Computed values

Within r2SCAN+rVV10//rev-vdW-DF2, adsorbed Si2H6 on Si-terminated TaSi2(10-12) carrying 9.2 pre-adsorbed Cl per nm² (surface cell area 1.53 nm²) (remark: the same calculation in rev-vdW-DF2 missed its lab check on clean surfaces; the surface itself rearranges; the layer rearranges into a lower form than its reference; it may split as it lands; an adsorbate has partly split; may include a further rebuilding of the surface; the layer is metastable; it binds differently on the clean surface) is found to have a shift in adsorption energy vs. the clean surface (positive if weaker) of 1.31 eV.

Within r2SCAN+rVV10//rev-vdW-DF2, SiCl4 adsorbed on Ni-terminated δ-Ni2Si(100) (axes b < a < c) precovered with 2.9 CH2CHCH2 per nm² (1.05 nm² cell) (remark: the same calculation in rev-vdW-DF2 missed its lab check on clean surfaces; it binds differently on the clean surface) is found to have a shift in adsorption energy vs. the clean surface (positive if weaker) of 0.63 eV.

COOH on EtCp-precovered Rh(211) (1.7 EtCp/nm²) (surface cell area 1.78 nm²) was studied in RPBE//rev-vdW-DF2 (remark: the same calculation in rev-vdW-DF2 missed its lab check on clean surfaces; the clean surface's cell may differ in width), where its shift in adsorption energy vs. the clean surface (positive if weaker) equals -0.15 eV.

Within rev-vdW-DF2, Al(C2H5)3 adsorbate on the Al-terminated (100) surface of RuAl precovered with 2.5 C₂H₅C₅H₄ per nm² (surface cell area 1.61 nm²) (remark: this method missed its lab check on clean surfaces; the clean surface's cell may differ in width; it binds differently on the clean surface) is found to have a shift in adsorption energy vs. the clean surface (positive if weaker) of 0.90 eV.

Within r2SCAN+rVV10//rev-vdW-DF2, CH3OH adsorbed on Ru(0001) already carrying 5.9 C2H5 adsorbates per square nanometre (surface cell area 1.02 nm²) (remark: the same calculation in rev-vdW-DF2 missed its lab check on clean surfaces; it binds differently on the clean surface) is found to have a shift in adsorption energy vs. the clean surface (positive if weaker) of 0.52 eV.

IrF6 adsorbed on the Ir-precovered (15.6 nm⁻²), Al/Ir-terminated (110) surface of IrAl (surface cell area 1.02 nm²) was studied in RPBE//rev-vdW-DF2 (remark: the same calculation in rev-vdW-DF2 missed its lab check on clean surfaces; the surface itself rearranges; an adsorbed state may be short-lived; it may split as it lands), where its shift in adsorption energy vs. the clean surface (positive if weaker) equals 1.10 eV.

MoH2Cp2 adsorbed on Si-terminated tetragonal MoSi2(112) precovered with 6.1 Cl per nm² (surface cell area 1.65 nm²) was studied in r2SCAN+rVV10//rev-vdW-DF2 (remark: the same calculation in rev-vdW-DF2 missed its lab check on clean surfaces; the surface itself rearranges; includes a transfer of charge that depends on the cell, and is probably overstated; an adsorbed state may be short-lived; the search may have missed a lower arrangement of the layer; may include a further rebuilding of the surface; it binds differently on the clean surface), where its shift in adsorption energy vs. the clean surface (positive if weaker) equals 0.43 eV.

Within RPBE//rev-vdW-DF2, SiH2I adsorbed on Si-terminated IrSi(011) (axes b < a < c) precovered with 8.9 Cl per nm² (1.57 nm² cell) (remark: the same calculation in rev-vdW-DF2 missed its lab check on clean surfaces; an adsorbed state may be short-lived) is found to have a shift in adsorption energy vs. the clean surface (positive if weaker) of 1.28 eV.

SiH3Cl adsorbate on the Si-terminated (111) surface of CoSi2 precovered with 3.4 C₂H₅C₅H₄ per nm² (surface cell area 1.49 nm²) was studied in rev-vdW-DF2 (remark: this method missed its lab check on clean surfaces; the layer has a lower arrangement that the search missed; the clean surface's cell may differ in width), where its shift in adsorption energy vs. the clean surface (positive if weaker) equals -0.05 eV.

SiH3SiH2 adsorbed on Ni/Si-terminated NiSi(111) precovered with 1.9 (EtCp) per nm² (1.54 nm² cell) was studied in r2SCAN+rVV10//rev-vdW-DF2 (remark: the same calculation in rev-vdW-DF2 missed its lab check on clean surfaces; the clean surface's cell may differ in width), where its shift in adsorption energy vs. the clean surface (positive if weaker) equals 0.00 eV.

MoO2Br2 adsorbed on Si-terminated Mo3Si(110) precovered with 5.9 I per nm² (1.35 nm² cell) was studied in r2SCAN+rVV10//rev-vdW-DF2 (remark: the same calculation in rev-vdW-DF2 missed its lab check on clean surfaces; the layer rearranges into a higher form than its reference, and a lower one may exist; it may split as it lands), where its shift in adsorption energy vs. the clean surface (positive if weaker) equals 2.72 eV.

Within RPBE//rev-vdW-DF2, NbCl5 adsorbed on Si-terminated NbSi2(10-12) precovered with 7.8 Cl per nm² (1.53 nm² cell) (remark: the same calculation in rev-vdW-DF2 missed its lab check on clean surfaces; the surface itself rearranges; it may split as it lands; the layer has a lower arrangement that the search missed; the clean surface was searched harder than the layer; it binds differently on the clean surface) is found to have a shift in adsorption energy vs. the clean surface (positive if weaker) of 1.15 eV.

Al(CH3)3 adsorbed on Al/Ni-terminated NiAl(110) precovered with 2.4 dmap per nm² (1.64 nm² cell, dmap: 1-dimethylamino-2-propoxide) was studied in RPBE//rev-vdW-DF2 (remark: the same calculation in rev-vdW-DF2 missed its lab check on clean surfaces; the layer has a lower arrangement that the search missed; the clean surface's cell may differ in width; it binds differently on the clean surface), where its shift in adsorption energy vs. the clean surface (positive if weaker) equals 0.22 eV.

Within optB88-vdW//rev-vdW-DF2, MoOCl3 adsorbed on Mo(110) already carrying 8.0 Cl adatoms per square nanometre (surface cell area 1.12 nm²) (remark: the same calculation in rev-vdW-DF2 missed its lab check on clean surfaces; the layer rearranges into a higher form than its reference, and a lower one may exist; an adsorbed state may be short-lived; it may split as it lands) is found to have a shift in adsorption energy vs. the clean surface (positive if weaker) of 4.34 eV.

Within RPBE//rev-vdW-DF2, WCl6(ads) on Si-terminated t-WSi2(112) (H precoverage = 7.2 nm⁻²) (surface cell area 1.24 nm²) (remark: the same calculation in rev-vdW-DF2 missed its lab check on clean surfaces; the layer rearranges into a higher form than its reference, and a lower one may exist; a ligand has nearly left the adsorbed molecule; an adsorbed state may be short-lived) is found to have a shift in adsorption energy vs. the clean surface (positive if weaker) of 0.63 eV.

Within optB88-vdW//rev-vdW-DF2, TiCpCl3 adsorbed on Si-terminated C54-TiSi2(111) precovered with 3.3 (Cp) per nm² (surface cell area 1.82 nm²) (remark: the same calculation in rev-vdW-DF2 missed its lab check on clean surfaces; the clean surface's cell may differ in width) is found to have a shift in adsorption energy vs. the clean surface (positive if weaker) of -0.14 eV.

Within rev-vdW-DF2, H2 adsorbed on Si-terminated PtSi(011) (b < a < c) precovered with 5.1 H nm⁻² (surface cell area 1.58 nm²) (remark: this method missed its lab check on clean surfaces; an adsorbed state may be short-lived) is found to have a shift in adsorption energy vs. the clean surface (positive if weaker) of -0.01 eV.

Within r2SCAN+rVV10//rev-vdW-DF2, AlH(CH3)2 adsorbed on the Cl-precovered (6.6 nm⁻²), Al/Co-terminated CoAl(110) surface (surface cell area 0.91 nm²) (remark: the same calculation in rev-vdW-DF2 missed its lab check on clean surfaces; an adsorbed state may be short-lived; it may split as it lands; the slab's lower magnetic state isn't used) is found to have a shift in adsorption energy vs. the clean surface (positive if weaker) of 0.60 eV.

Co(iPr-amd)2 adsorbed on Co/Si-terminated CoSi(100) precovered with 2.6 CH3 per nm² (1.56 nm² cell, iPr-amd: N,N'-diisopropylacetamidinate) was studied in r2SCAN+rVV10//rev-vdW-DF2 (remark: the same calculation in rev-vdW-DF2 missed its lab check on clean surfaces; a bond is so stretched that an adsorbate may be little more than its pieces; the energy of spin polarization is rev-vdW-DF2's; close to its periodic image, so may depend on the cell's size; the slab's lower magnetic state isn't used; may be bound too weakly, as this method favours another spin), where its shift in adsorption energy vs. the clean surface (positive if weaker) equals 1.23 eV.

adsorbed AlCl3F on Al-terminated Al3Ta(110) carrying 8.6 pre-adsorbed F per nm² (surface cell area 1.4 nm²) was studied in r2SCAN+rVV10//rev-vdW-DF2 (remark: the same calculation in rev-vdW-DF2 missed its lab check on clean surfaces; the surface itself rearranges; an adsorbed state may be short-lived; it binds differently on the clean surface), where its shift in adsorption energy vs. the clean surface (positive if weaker) equals 0.48 eV.

Within RPBE//rev-vdW-DF2, NH3 on Ir(111) + 2.5 Me-amd/nm² precoverage (1.61 nm² cell, Me-amd: N,N'-dimethylacetamidinate) (remark: the same calculation in rev-vdW-DF2 missed its lab check on clean surfaces; the clean surface's cell may differ in width) is found to have a shift in adsorption energy vs. the clean surface (positive if weaker) of 0.53 eV.